{"formula": "hexagonal ZnO", "sg": "P63mc, #186", "case": "wurtzite structure, under a constant hydrostatic pressure of 4 GPa, in tension along [0001], other stresses relaxed, stress and strain counted from the hydrostatic state", "xc": "r2SCAN meta-GGA", "distance between the Zn-O neighbours that the load stretches most (at 12.5% tensile strain) [Å]": 2.028, "distance between the Zn-O neighbours that the load stretches most (at 15% tensile strain) [Å]": 2.064, "distance between the Zn-O neighbours that the load stretches most (at 17.5% tensile strain) [Å]": 2.111, "distance between the Zn-O neighbours that the load stretches most (at 18.8% tensile strain) [Å]": 2.156, "distance between the Zn-O neighbours that the load stretches most (at 20% tensile strain) [Å]": 2.204, "distance between the Zn-O neighbours that the load stretches most (at 21.2% tensile strain) [Å]": 2.277}